First-principles data

PBEsol run on Ge3SiC (Cm) finished: average volume per atom = 17 Å3/atom
PBEsol run on Sb2AsTe (R-3m) finished: average volume per atom = 27 Å3/atom
PBEsol run on magnesium scandium tantalum oxide Mg2ScTaO6 (R3) finished: average volume per atom = 11 Å3/atom
LDA run on SnTe2 (P63mc) (remark: doubtful: it relaxed to a cell whose proportions differ from the given one's by over 8%) finished: average volume per atom = 29 Å3/atom